compound & symmetry & case & theory & remark & formation energy [eV] \\
\hline
Hf3Zr2C5 & I4/mmm & neutral H interstitial, 50-atom cell, from the pure elements & PBEsol & - & 0.62 \\
tetragonal Ag₂CuSn & P4/mmm & neutral copper antisite on the tin site (Cu_{Sn}), 32-atom cell, from the pure elements & TM & doubtful: it includes the strain energy of another functional's geometry & 0.78 \\
InGa2B2Sb5 & Cm & neutral Cu interstitial, 30-atom cell, from the pure elements & PBEsol & - & 1.22 \\
monoclinic Si₂CGe & Cm & neutral silicon-site vacancy (V_{Si}) (site 6 of 8), 48-atom cell, from the pure elements & SOGGA & doubtful: it includes the strain energy of another functional's geometry & 3.19 \\
hexagonal Ba₂Au₂SnAs & P6̄m2 & neutral gold-site vacancy (V_{Au}) (next to 3 As), 24-atom cell, from the pure elements & SevenNet-l3i5 (machine-learned potential) & - & 0.79 \\
tetragonal Ca₆AuAg & I4/mmm & neutral argon interstitial defect (Arᵢ), 32-atom cell, from the pure elements & HSE06 & doubtful: it includes the strain energy of another functional's geometry & 2.63 \\
tetragonal La₂MnRh₄Ge₃ & P4̄m2 & neutral carbon interstitial defect (Cᵢ), 30-atom cell, from the pure elements & r2SCAN & not the ground state & 1.78 \\
orthorhombic TiRhPdCu & Pmmm & neutral titanium-site vacancy (V_{Ti}), 32-atom cell, from the pure elements & PET-MAD-S 1.6 (machine-learned potential) & - & 2.67 \\
SrLaAg10 & Pmmm & neutral La interstitial, 24-atom cell, from the pure elements & PBEsol & - & 1.26 \\
MgTiNi4 & F-43m & neutral Mg vacancy, 24-atom cell, from the pure elements & MS2 & doubtful: it includes the strain energy of another functional's geometry & 2.33 \\
monoclinic BiGaO₃ & P2₁/c & neutral gallium-site vacancy (V_{Ga}), 40-atom cell, from the pure elements & r2SCAN+D4 & doubtful: it includes the strain energy of another functional's geometry & 7.71 \\
trigonal LaYGa₂Al₂ & P3̄m1 & neutral lanthanum-site vacancy (V_{La}), 24-atom cell, from the pure elements & PBEsol & - & 4.17 \\
tetragonal TiNbRu₂ & P4/mmm & neutral titanium antisite on the niobium site (Ti_{Nb}), 32-atom cell, from the pure elements & PBEsol & - & -1.14 \\
Eu2Hf2O7 & Fd-3m & neutral O vacancy (next to 2 Hf), 44-atom cell, from the pure elements & PBEsol & - & 2.12 \\
rhombohedral K₄RuN₆O₁₂ & R3̄ & neutral potassium-site vacancy (V_{K}) (site 1 of 2), 46-atom cell, from the pure elements & r2SCAN & - & 5.08 \\
orthorhombic Ta₂NbMoSe₈ & Imm2 & neutral tantalum-site vacancy (V_{Ta}), 24-atom cell, from the pure elements & HSE06 & doubtful: it includes the strain energy of another functional's geometry & 4.49 \\
tetragonal FeCoGa & I4mm & neutral iron antisite on the cobalt site (Fe_{Co}), 27-atom cell, from the pure elements & HSE06 & doubtful: it includes the strain energy of another functional's geometry & 0.44 \\
cubic V₃Ir & Fm3̄m & neutral vanadium-site vacancy (v_{V}) (next to 8 V), 32-atom cell, V-rich & HSE06 & doubtful: it includes the strain energy of another functional's geometry & 2.29 \\
haydeeite (MgH₆Cu₃O₆Cl₂) & - & neutral oxygen-site vacancy (V_{O}), 36-atom cell, from the pure elements & r2SCAN & - & 3.53 \\
triclinic Pb₇SnSe₈ & P1̄ & neutral selenium-site vacancy (V_{Se}) (site 3 of 4), 32-atom cell, from the pure elements & vdW-DF2 & doubtful: it includes the strain energy of another functional's geometry & 1.71 \\
tetragonal Ba₂CdSe₂F₂ & P4̄m2 & neutral selenium-site vacancy (V_{Se}), 28-atom cell, from the pure elements & r2SCAN & - & 3.37 \\
trigonal Ga₃Al₃P₅Sb & P3m1 & neutral phosphorus-site vacancy (V_{P}) (site 1 of 5), 36-atom cell, from the pure elements & MS-B86bl & doubtful: it includes the strain energy of another functional's geometry & 4.11 \\
HfZr3S7Se & P3m1 & neutral S vacancy (site 1 of 7), 36-atom cell, from the pure elements & r2SCAN+D3(BJ) & - & 3.85 \\
cubic NbFe₂ & Fd3̄m & neutral niobium-site vacancy (V_{Nb}), 24-atom cell, Fe-rich & HSE06 & doubtful: it includes the strain energy of another functional's geometry & 3.32 \\